Calculated properties

Formula & System & Theory & Remark & Result \\
\hline
gaseous Si(NHtBu) & name: (tert-butylamido)silicon & ωB97M-V//ωB97X-D3(BJ) & a ground state's spin is unsure; the ion is at best metastable & Si(3p) character of the attached electron's orbital at the anion's equilibrium geometry 84 %; N(2p) character of the attached electron's orbital at the anion's equilibrium geometry 10 %; proportion of the additional electron's orbital in the relaxed negative ion not described by the free atoms' occupied shells 5 %; root-mean-square orbital radius r$_{rms}$ of the excess electron (relaxed anion) 2.3 Å \\
gaseous SiCl(OH) & name: chloro(hydroxo)silicon & ωB97M-V//ωB97X-D3(BJ) & - & Si(3p) character of the attached electron's orbital at the anion's equilibrium geometry 84 %; O(2p) character of the attached electron's orbital at the anion's equilibrium geometry 7 %; Cl(3p) character of the attached electron's orbital at the anion's equilibrium geometry 5 %; proportion of the additional electron's orbital in the relaxed negative ion not described by the free atoms' occupied shells 4 %; root-mean-square orbital radius r$_{rms}$ of the excess electron (relaxed anion) 2.1 Å \\
gaseous SiS & name: silicon monosulfide & ωB97M-V//ωB97X-D3(BJ) & - & Si(3p) character of the attached electron's orbital at the anion's equilibrium geometry 75 %; S(3p) character of the attached electron's orbital at the anion's equilibrium geometry 21 %; proportion of the additional electron's orbital in the relaxed negative ion not described by the free atoms' occupied shells 4 %; root-mean-square orbital radius r$_{rms}$ of the excess electron (relaxed anion) 2.2 Å \\
gaseous SiH(OSiH3) & name: hydrido(siloxo)silicon & ωB97M-V//ωB97X-D3(BJ) & - & Si(3p) character of the attached electron's orbital at the anion's equilibrium geometry 92 %; O(2p) character of the attached electron's orbital at the anion's equilibrium geometry 6 %; root-mean-square orbital radius r$_{rms}$ of the excess electron (relaxed anion) 2.1 Å \\